Calculated properties

- α-cristobalite SiO2(101) with 4.9 single silanols per nm², reaction O-SiMe2Cl* + NH3 → O-SiMe2(NH2)* + HCl (co-reactant's ligand exchange; following O-H* + SiMe2Cl2 → O-SiMe2Cl* + HCl; the grafted Si is bonded to one O of the surface), 1.63 nm² cell: transition-state theory on HSE06-D3(BJ)//r2SCAN+rVV10 with a CCSD(T) cluster correction (remark: r2SCAN+rVV10 missed its lab check on barriers; a higher saddle may lie on the way; the products lie above the transition state) decadic logarithm of the unimolecular rate constant (s⁻¹) for reaction of the adsorbed complex at 300 °C 3.3, decadic logarithm of the unimolecular rate constant (s⁻¹) for reaction of the adsorbed complex at 400 °C 4.5